Sc2ZrZn in P4/mmm, (110) surface, 4.5 Å film; HSE06; density of states within about 0.2 eV of the Fermi energy 0.721 states/eV per atom